According to r2SCAN+D3(BJ)-ATM, rhombohedral WMoSSe3 [R3m] has a calculated widest band gap in the vicinity of the Fermi level of 0.739 eV and a calculated gap between the highest occupied and lowest unoccupied levels of 0.739 eV.
According to HSE06, a neutral vacancy on the Ge sublattice in trigonal Sc3Ir3Ge2Si [P31m] (27-atom supercell) has a near-Fermi-level density of states (DOS, window half-width ≈ 0.4 eV) of 0.358 states/eV per atom.
According to MGGAC, the (0001) trigonal YbAl2Ge2 surface [P-3m1] (film thickness 13.5 Å) (remark: 4f levels left out) has a calculated direct band gap of 1.196 eV.
At the GFN1-xTB (tight binding) level, Te substituting for I in AgCu2I4 [I-4] (1 in 20) shows a near-Fermi-level density of states (DOS, window half-width ≈ 0.4 eV) of 1.284 states/eV per atom.